crystal & symmetry & system & functional & remark & substitution energy [eV] \\
\hline
Zn₃Ga₂Ge₃N₈ & Cmm2 & In at the Ga position (In_Ga) (site 1 of 2), substituted fraction x = 1/4 & MACE-MPA-0 (machine-learned potential) & - & 1.47 \\
gamma-Y₂Si₂O₇ & P2₁/c & In at the Si position (In_Si), substituted fraction x = 1/8 & r2SCAN+D3(BJ) & doubtful: it includes the strain energy of another functional's geometry & 7.93 \\
TaWMo3N5 & P3m1 & Nb substituting for W, 1 in 4 & r2SCAN & doubtful: the cell isn't fully relaxed & -2.34 \\
Pd₁₃Al₉ & P3̄m1 & In at the Al position (In_Al) (site 1 of 3), substituted fraction x = 1/18 & r2SCAN & - & 0.77 \\
Ta₂Nb₂Ru & I4/mmm & Ti at the Ta position (Ti_Ta), substituted fraction x = 1/10 & OFR2 & doubtful: it includes the strain energy of another functional's geometry & -0.27 \\
BiIO₄ & Pca2₁ & Se at the O position (Se_O) (site 2 of 4), substituted fraction x = 1/16 & OFR2 & doubtful: it includes the strain energy of another functional's geometry & 2.68 \\
TiTa₂NbCo₈ & Cm & Zr at the Ta position (Zr_Ta) (next to 12 Co, 3 Ta and 1 Ti), substituted fraction x = 1/6 & MACE-MPA-0 (machine-learned potential) & - & -0.14 \\
NaC₄N₃ & P1̄ & O at the N position (O_N) (site 1 of 3), substituted fraction x = 1/18 & r2SCAN & - & -1.10 \\
MgCdZn6S8 & P-42m & In substituting for Zn (site 1 of 3), 1 in 12 & r2SCAN & - & 1.80 \\
Mg3ZnO4 & C2/c & Li substituting for Mg (site 2 of 2), 1 in 12 & r2SCAN+D3(BJ)-ATM & doubtful: it includes the strain energy of another functional's geometry & 3.36 \\
KCu2NbSe4 & Pm & Sb substituting for Se (next to 1 Cu and 1 Nb), 1 in 16 & PBEsol & doubtful & 2.31 \\
Cd6SSe3Te2 & Pm & Bi substituting for Te (site 1 of 2), 1 in 8 & PBEsol & doubtful & 1.77 \\